DFT results

Calculations on FeAl (iron monoaluminide) in Pm-3m (in tension along [100], other stresses relaxed) with r2SCAN (remark: a lower, probably false magnetic state was set aside; run without spin, though a magnetic state lies lower at the highest stress) yield an interatomic distance for the most elongated Fe–Fe neighbor pair under 0% tensile strain of 2.840 angstrom, an interatomic distance for the most elongated Fe–Fe neighbor pair under 1% tensile strain of 2.868 angstrom, an interatomic distance for the most elongated Fe–Fe neighbor pair under 2.5% tensile strain of 2.911 angstrom and an interatomic distance for the most elongated Fe–Fe neighbor pair under 5% tensile strain of 2.982 angstrom.